the elementary step HCOOH* → HCOO* + H* on C6H6-covered Mo(321) with 1.2 preadsorbed C6H6 per nm² (supercell area of 1.67 nm²) was studied in RPBE//rev-vdW-DF2 (remark: any barrier to entering the layer is left out), where its TS energy vs. gas-phase reactant equals -0.16 eV.
the surface reaction (CH3)2NNH2_ads → N(CH3)2_ads + NH2_ads on Ru(0001) with a Cl precoverage of 5.9 × 10¹⁴ atoms/cm² (supercell area of 1.02 nm²) was studied in r2SCAN+rVV10//rev-vdW-DF2 (remark: the same calculation in rev-vdW-DF2 missed its lab check on clean surfaces' barriers; any barrier to entering the layer is left out), where its TS energy vs. gas-phase reactant equals -0.96 eV.
Within RPBE//rev-vdW-DF2, the decomposition of surface-bound IrH(PF3)4 to surface-bound Ir(PF3)4 and H on Ir(111) with 5.0 coadsorbed O atoms per nm² (supercell area of 1.61 nm²) (remark: any barrier to entering the layer is left out; the saddle is mainly another motion than the bond's breaking; the top lies below the separated reactants or products) is found to have a TS energy vs. gas-phase reactant of 2.06 eV.